Computed values

Task: estimate the HSE06 result for a C vacancy with added 3 H near the interface of nitrided SiO2 on the polar faces of 4H-SiC (nitrided SiO2/4H-SiC interface 1 (Si face, (0001)), 3.8 Å into the 4H-SiC) (remark: one site in one model; this method missed its lab check).
Answer: transition level above valence band of 4H-SiC (+3/+1) 0.11 eV, transition level above valence band of 4H-SiC (+1/0) 2.05 eV and transition level above valence band of 4H-SiC (0/-1) 2.54 eV